Simulation summary

When a single Ir adatom at a close-packed step of Ta(110) is calculated with transition-state theory on RPBE with PBEsol's prefactor (remark: the same calculation in r2SCAN+rVV10 missed its lab check on barriers), the Γ$_{edge}$ per path for hops along the step foot at 25 °C is 21 s⁻¹, the Γ$_{edge}$ per path for hops along the step foot at 100 °C is 3200 s⁻¹, the Γ$_{edge}$ per path for hops along the step foot at 250 °C is 980000 s⁻¹ and the Γ$_{edge}$ per path for hops along the step foot at 400 °C is 2.4e+07 s⁻¹. We ran transition-state theory on r2SCAN+rVV10 with PBEsol's prefactor on a single Mo adatom at a triangular-microfacet step edge (B step) on the (0001) face of Ru (remark: this method missed its lab check on barriers; the slab's magnetism may be an artefact) and found that its Γ$_{edge}$ per path for hops along the step foot at 25 °C is 0.69 s⁻¹, its Γ$_{edge}$ per path for hops along the step foot at 100 °C is 220 s⁻¹, its Γ$_{edge}$ per path for hops along the step foot at 250 °C is 160000 s⁻¹ and its Γ$_{edge}$ per path for hops along the step foot at 400 °C is 6.4e+06 s⁻¹. We ran transition-state theory on RPBE with r2SCAN+rVV10's prefactor on a single Ir adatom at an A step (with a square microfacet) of Cu(111) (remark: the same calculation in r2SCAN+rVV10 missed its lab check on barriers; the adatom is metastable, as it's lower once it enters or rearranges the surface) and found that its Γ$_{edge}$ per path for hops along the step foot at 25 °C is 440 s⁻¹, its Γ$_{edge}$ per path for hops along the step foot at 100 °C is 41000 s⁻¹, its Γ$_{edge}$ per path for hops along the step foot at 250 °C is 7.3e+06 s⁻¹ and its Γ$_{edge}$ per path for hops along the step foot at 400 °C is 1.3e+08 s⁻¹. We ran transition-state theory on PBEsol with r2SCAN+rVV10's prefactor on a single Mo adatom at a close-packed step on Mo(110) with Bi in every other edge site (remark: the same calculation in r2SCAN+rVV10 missed its lab check on barriers; the adatom is metastable, as it's lower once it enters or rearranges the surface; the added element's arrangement is assumed) and found that its Γ$_{edge}$ per path for hops along the step foot at 25 °C is 0.062 s⁻¹, its Γ$_{edge}$ per path for hops along the step foot at 100 °C is 31 s⁻¹, its Γ$_{edge}$ per path for hops along the step foot at 250 °C is 38000 s⁻¹ and its Γ$_{edge}$ per path for hops along the step foot at 400 °C is 2e+06 s⁻¹. We ran transition-state theory on r2SCAN+rVV10 with RPBE's prefactor on a single Ir adatom at a close-packed step of fcc Co(100) (remark: this method missed its lab check on barriers; the adatom is metastable, as it's lower once it enters or rearranges the surface) and found that its Γ$_{edge}$ per path for hops along the step foot at 25 °C is 9400 s⁻¹, its Γ$_{edge}$ per path for hops along the step foot at 100 °C is 470000 s⁻¹, its Γ$_{edge}$ per path for hops along the step foot at 250 °C is 4e+07 s⁻¹ and its Γ$_{edge}$ per path for hops along the step foot at 400 °C is 4.7e+08 s⁻¹. We ran transition-state theory on r2SCAN+rVV10 on one adsorbed Ir atom at a B-type step (triangular microfacet) of Ir(111) with an alternating Ir–Sb step edge (remark: this method missed its lab check on barriers; the search for paths was incomplete; the adatom is metastable, as it's lower once it enters or rearranges the surface; a saddle lies slightly off the traced path; the added element's arrangement is assumed) and found that its Γ$_{edge}$ per path for hops along the step foot at 25 °C is 0.0040 s⁻¹, its Γ$_{edge}$ per path for hops along the step foot at 100 °C is 3.6 s⁻¹, its Γ$_{edge}$ per path for hops along the step foot at 250 °C is 8300 s⁻¹ and its Γ$_{edge}$ per path for hops along the step foot at 400 °C is 610000 s⁻¹. When a single Mo adatom at a triangular-microfacet step edge (B step) on the (111) face of Pt is calculated with transition-state theory on r2SCAN+rVV10 with PBEsol's prefactor (remark: this method missed its lab check on barriers; the adatom is metastable, as it's lower once it enters or rearranges the surface; the slab's magnetism may be an artefact), the Γ$_{edge}$ per path for hops along the step foot at 25 °C is 37 s⁻¹, the Γ$_{edge}$ per path for hops along the step foot at 100 °C is 5700 s⁻¹, the Γ$_{edge}$ per path for hops along the step foot at 250 °C is 1.7e+06 s⁻¹ and the Γ$_{edge}$ per path for hops along the step foot at 400 °C is 4.2e+07 s⁻¹. We ran transition-state theory on r2SCAN+rVV10 on an isolated Ag adatom at a close-packed step edge of W(110) (remark: this method missed its lab check on barriers; the slab's magnetism may be an artefact) and found that its Γ$_{edge}$ per path for hops along the step foot at 25 °C is 1.3e+08 s⁻¹, its Γ$_{edge}$ per path for hops along the step foot at 100 °C is 8e+08 s⁻¹, its Γ$_{edge}$ per path for hops along the step foot at 250 °C is 6.5e+09 s⁻¹ and its Γ$_{edge}$ per path for hops along the step foot at 400 °C is 2.1e+10 s⁻¹. We ran transition-state theory on RPBE with r2SCAN+rVV10's prefactor on a single Cu adatom at an A step (with a square microfacet) of Al(111) (remark: the same calculation in r2SCAN+rVV10 missed its lab check on barriers) and found that its Γ$_{edge}$ per path for hops along the step foot at 25 °C is 25000 s⁻¹, its Γ$_{edge}$ per path for hops along the step foot at 100 °C is 1.1e+06 s⁻¹, its Γ$_{edge}$ per path for hops along the step foot at 250 °C is 8.9e+07 s⁻¹ and its Γ$_{edge}$ per path for hops along the step foot at 400 °C is 1e+09 s⁻¹. When one adsorbed Rh atom at a B-type step (triangular microfacet) of Rh(111) with an alternating Rh–Co step edge is calculated with transition-state theory on RPBE with PBEsol's prefactor (remark: the same calculation in r2SCAN+rVV10 missed its lab check on barriers; the added element's arrangement is assumed), the Γ$_{edge}$ per path for hops along the step foot at 25 °C is 680 s⁻¹, the Γ$_{edge}$ per path for hops along the step foot at 100 °C is 50000 s⁻¹, the Γ$_{edge}$ per path for hops along the step foot at 250 °C is 6.7e+06 s⁻¹ and the Γ$_{edge}$ per path for hops along the step foot at 400 °C is 1e+08 s⁻¹. When a single Ru adatom at a triangular-microfacet step edge (B step) on the (111) face of Ni is calculated with transition-state theory on r2SCAN+rVV10 with RPBE's prefactor (remark: this method missed its lab check on barriers; the adatom is metastable, as it's lower once it enters or rearranges the surface), the Γ$_{edge}$ per path for hops along the step foot at 25 °C is 11000 s⁻¹, the Γ$_{edge}$ per path for hops along the step foot at 100 °C is 520000 s⁻¹, the Γ$_{edge}$ per path for hops along the step foot at 250 °C is 3.9e+07 s⁻¹ and the Γ$_{edge}$ per path for hops along the step foot at 400 °C is 4.3e+08 s⁻¹. When a single Cu adatom at a close-packed step of Ag(100) is calculated with transition-state theory on PBEsol with r2SCAN+rVV10's prefactor (remark: the same calculation in r2SCAN+rVV10 missed its lab check on barriers), the Γ$_{edge}$ per path for hops along the step foot at 25 °C is 71000 s⁻¹, the Γ$_{edge}$ per path for hops along the step foot at 100 °C is 2.6e+06 s⁻¹, the Γ$_{edge}$ per path for hops along the step foot at 250 °C is 1.5e+08 s⁻¹ and the Γ$_{edge}$ per path for hops along the step foot at 400 °C is 1.5e+09 s⁻¹. We ran transition-state theory on RPBE with r2SCAN+rVV10's prefactor on a single Cu adatom at a B step (with a triangular microfacet) of Au(111) (remark: the same calculation in r2SCAN+rVV10 missed its lab check on barriers) and found that its Γ$_{edge}$ per path for hops along the step foot at 25 °C is 2.3e+09 s⁻¹, its Γ$_{edge}$ per path for hops along the step foot at 100 °C is 9.2e+09 s⁻¹, its Γ$_{edge}$ per path for hops along the step foot at 250 °C is 4.4e+10 s⁻¹ and its Γ$_{edge}$ per path for hops along the step foot at 400 °C is 1.1e+11 s⁻¹.